Computed values

Ti33.33O66.67 glass, Ru_Ti, average over sites by HSE (remark: this method missed its lab check; a learned potential made the glass) => ε_vert(-1→-2) − E_VBM 4.10 eV, vertical trap depth below the conduction band edge for q = -1 → -2 0.15 eV, ε_vert(-2→-1) − E_VBM 2.62 eV, vertical trap depth below the conduction band edge for q = -2 → -1 1.62 eV
La20Al20O60 glass, Hf_La, average over sites by HSE (remark: this method missed its lab check; a learned potential made the glass) => ε_vert(0→+1) − E_VBM 3.06 eV, vertical trap depth below the conduction band edge for q = 0 → +1 2.21 eV, ε_vert(-1→0) − E_VBM 3.22 eV, vertical trap depth below the conduction band edge for q = -1 → 0 2.04 eV